First-principles data

compound & symmetry & theory & result \\
\hline
Ca3La2Au4 & P21/c & r2SCAN & N(EF) with SOC 0.73 per eV per atom \\
Sc4RuPd2In & R-3m & r2SCAN & Bader volume averaged over Sc sites 11.1 Å^3; Bader volume averaged over Ru sites 26.2 Å^3; Bader volume averaged over Pd sites 25.4 Å^3; Bader volume averaged over In sites 27.0 Å^3 \\
Cu3Al & Immm & r2SCAN & ρ × λ (worst axis) 7.64 ×10⁻¹⁶ Ω m² \\
C5H6AgNO3 & P21 & r²SCAN+rVV10 & average volume per atom 9.4 Å³ per atom \\
Sc5Cr2C7 & Cmmm & r2SCAN & magnetic moment 0.00 Bohr magnetons per atom \\
Ca2Mg3In2 & C2/m & r2SCAN & 3d-projected local density of states at the Fermi level per eV per calcium atom 0.45; 5s-projected local density of states at the Fermi level per eV per indium atom 0.041; 5p-projected local density of states at the Fermi level per eV per indium atom 0.45 \\
C15 HfFe2 & - & r²SCAN+SOC & Hf orbital moment for magnetization along the a axis -0.034 Bohr magnetons; Fe orbital moment for magnetization along the a axis 0.046 Bohr magnetons \\
Sc2Ru3Sn5 & I-43m & r2SCAN & N(EF) with SOC 0.46 per eV per atom \\
Y2Ta2GeSi & P4mm & r2SCAN & logarithmic volume derivative of the magnetic moment 0.35; incompressibility K 112 GPa \\
LiCoRuF6 & P-31c & r²SCAN+U & modulus of the cobalt nuclear quadrupole coupling e²Qq/h 101 MHz; frequency of the uppermost Co NQR line 21.7 MHz; Vzz(Ru) 19.3 ×10²¹ V/m²; Ru-site field-gradient asymmetry parameter 0.00; modulus of the ruthenium nuclear quadrupole coupling e²Qq/h 214 MHz; frequency of the uppermost Ru NQR line 64.3 MHz \\
K2Ni3Se4 & Fddd & r2SCAN & energy offset between the first and second valence bands 0.00 eV \\
Pd3PtAs8 & R-3 & r2SCAN & E_f -0.41 eV per atom \\